First-principles data

ThTaC2 (Pnma) by Eliashberg theory (on r2SCAN's linear response, with PBEsol's spin-orbit correction) → λ⟨ω²⟩ (r2SCAN, with any SOC correction) 817 meV², α²F-weighted log-average phonon energy from r2SCAN, including any correction for SOC 28.3 meV
Cd2Sn2Sb3As (C2), temperature: 300 by Boltzmann equation in the hybrid HSE06 → average phonon broadening relative to mode frequency at 300 K from the BTE with the HSE06 hybrid functional 1.61 %, ratio of coherences' conductivity κC to total lattice thermal conductivity at 300 K (Boltzmann equation, HSE06) 1.34 %
ordered Sr0.2Ca0.8O (I4/m) by DFT-r2SCAN → E_form -3.16 eV/atom
MoCoSi (Pnma) by DFT-r2SCAN → crystallographic density Dx 8.13 g/cm3, energy above the convex hull of competing phases 19 meV per atom, cohesive energy per atom 5.41 eV/atom, DOS at the Fermi level 0.52 per eV per atom
YPt2In (P63/mmc) by anisotropic Eliashberg theory in r2SCAN → Tc within anisotropic Migdal-Eliashberg theory at the r2SCAN level 0.4 K
Th3Bi2As (C2/m) by r2SCAN+rVV10 → E_form -1.04 eV/atom
ScMg3Pt4 (Pmma) by DFT-r2SCAN → ωp,mid/ωp,max (principal values) 0.97, solar absorptivity of a planar surface 31 %, T_vis (daylight, 10 nm thick film) 29 %, plasmonic quality factor −ε1/ε2 at 633 nm 0.81, R at 633 nm 71 %, absolute reflectance anisotropy between polarizations at 633 nm 10 points
V6MoMn (R-3m) by r2SCAN, from the optical spectrum → plasma frequency of the Drude term 4.40 eV
Hf2ZrC3 (P-3m1) by anisotropic Eliashberg theory in r2SCAN → Tc within anisotropic Migdal-Eliashberg theory at the r2SCAN level 0.0 K
CeOs2Si2 (I4/mmm) by DFT-r2SCAN → computed bandgap 0.00 eV
HgSb2 (P1), spin-restricted by r2SCAN+rVV10 → crystallographic density Dx 7.74 g/cm3, cohesive energy per atom 2.05 eV/atom, DOS at the Fermi level 0.008 per eV per atom
hexagonal TiB2, (10-11) surface plane by DFT-r2SCAN → workfunction 4.52 eV; vs lab value: TiB2 (P6/mmm): work function = 3.95 eV (Richardson constant A = 35 A/cm2/K2, thermionic emission)
TiWCu (P4/nmm) by DFT-PBEsol → B0 198 GPa
rhombohedral BiAlO3 (R3c) by DFT-HSE06 → magnetic moment per atom 0.00 μB/atom
Mg6WN8Se (Pm) by DFT-r2SCAN → atomic volume 12.5 Å³/atom
Sc6Te2S (P21/c) by DFT-r2SCAN → shear modulus 35 GPa, Young's modulus 89 GPa
As4Se5 (P21) by r2SCAN+rVV10 → E_form -0.08 eV/atom
Cu2ZnSiTe2Se2 (C2) by DFT-r2SCAN → E_form -0.34 eV/atom
Cu2ZnIn2S5 (C2221) by DFT-r2SCAN → atomic volume 20.9 Å³/atom
Y3U2Ru4 (C2/m), (100) surface plane by DFT-r2SCAN → workfunction 3.12 eV
Y2MnO4(AsO4) (I-4m2) by Boltzmann equation in r2SCAN (remark: without scattering by spins) → ratio of maximum to minimum directional lattice thermal conductivity at 300 K from the Boltzmann transport equation with the r2SCAN functional 1.53, κ_lat along the lowest-conductivity axis (T = 300 K, BTE, r²SCAN) 8.90 W/m·K, r2SCAN BTE lattice thermal conductivity at 300 K, averaged over x, y and z 10.46 W/m·K
SnS2 (P42/nmc) by TASK → computed bandgap 2.05 eV; vs lab value: SnS2 (phase not stated): band gap = 2.18 eV (bulk)
KYGeS4 (P21) by an independent-particle absorption spectrum (r2SCAN, shifted to HSE06's gap) → computed blueshift of the optical absorption onset from the electronic band gap 0.17 eV, birefringence Δn at 589 nm 0.127, refractive index n (λ = 589 nm) 2.26
DyCd2 (P6/mmm) by DFT-r2SCAN → B0 62 GPa